First-principles data

| Formula | Space group | Theory | Largest local moment [μ_B] | Js [T] | Absolute spin polarisation at the Fermi level [%] | Lowest energy among non-FM spin configurations, referenced to FM [meV per magnetic atom] |
|---|---|---|---|---|---|---|
| cubic Ca3FeSb | Pm-3m, #221 | r2SCAN meta-GGA | 2.15 | 0.00 | 0.00 | -15 |